DFT results

SevenNet-0 (machine-learned potential) predicts that Os4SiGe3 (space group R3) has a volume of 14.5 Å³ per atom. LDA gives the point defect Hf_Al in nickel aluminum oxide (NiAl2O4) (space group No. 141) (1 out of 8) (remark: doubtful: it includes the strain energy of another functional's geometry) a substitution energy of -0.66 eV. PBEsol gives a (1 1 0)-oriented surface of magnesium vanadium oxide (MgVO3) (space group No. 63) (14.0 Å slab) an ionization potential of 3.88 eV. HSEsol gives a sheet of Sn2HfSiO6 (space group No. 146) (thickness 1 layer) a calculated band gap of 4.72 eV. r2SCAN+rVV10 gives the point defect V_Ni (q = 0) in intermetallic AgCuNiSn (space group No. 166) (32 atoms per supercell, pure elements as reference) a defect formation energy of -0.02 eV. r²SCAN gives intermetallic PdAu6Cu (space group No. 123) a lattice constant a of 4.048 Å and a lattice constant c of 8.045 Å. r2SCAN+SOC gives the intermetallic BaPtZnIn (11-20) surface (space group No. 160) (4.5 Å slab) a density of states within about 0.2 eV of the Fermi level of 0.753 states/eV per atom. HSE06 predicts that ordered CdS0.4Se0.6 (space group No. 5) has a volume of 27.5 Å³ per atom. HSE06 gives a (1 0 0)-oriented surface of copper aluminum silicide (Cu5Al2Si) (space group No. 139) (7.5 Å slab) (remark: doubtful: the cells may differ in a second way, such as a distortion that only some of them made, so their differences needn't come from the stated change) a density of states within about 0.2 eV of the Fermi level of 0.234 states/eV per atom. vdW-DF-C09 gives intermetallic Mg6ZnInGa (space group No. 190) a calculated band gap of 0.00 eV. SevenNet-0 (machine-learned potential) gives the point defect O_N (site 1 of 3) in Zr7C2N5 (space group No. 2) (1 out of 10) a substitution energy of -1.71 eV. r2SCAN+SOC predicts that the intermetallic Pd4CuSn (0 1 0) surface (space group No. 12) (8.6 Å slab) has a density of states within about 0.2 eV of the Fermi level of 0.405 states/eV per atom.